First-principles data

| Crystal | Space group | System | Method | Result |
|---|---|---|---|---|
| TiWNi2 | P4/mmm | - | PBEsol | density of states N(E) averaged over approximately EF ± 0.2 eV 0.946 states/eV per atom; mean carrier speed at the Fermi energy 2.941 10⁵ m/s; spin polarization near the Fermi level 0.21 % |
| cubic Ba2BiSbO6 | - | - | PBE | harmonic mean of the directional hole effective masses 0.690 m_e |
| Y2CoSi2 | C2/m | - | PBE | formation energy from the elements -0.78 eV atom⁻¹ |
| Lu2NbVO8 | I-4 | - | SevenNet-0 (machine-learned potential) | lowest q = 0 optical phonon frequency ν_opt (minus sign if imaginary) 94.85 1/cm |
| Sr2TiSnO6 | #12 | - | PBE | formation energy from the elements -2.66 eV atom⁻¹ |
| SrZrCo4Ge4 | #12 | +1.5% isotropic strain within the (010) plane | PBEsol | longest center-to-vertex distance in the Ge coordination polyhedron 2.619 Å; out-of-plane strain ε⊥ for the (010) orientation -1.359 % |
| CdZnSe2 | #156 | - | PBE | lowest q = 0 optical phonon frequency ν_opt (minus sign if imaginary) 41.33 1/cm |
| PdNi7Si8 | #6 | - | PBE | lattice parameter along the a axis 5.697 Å; b lattice parameter 3.356 Å; c lattice constant 10.54 Å; mass per unit volume 6.115 g cm⁻³; mean nearest-neighbour distance 2.305 Å; cell angle beta (conventional cell) 90.16 deg |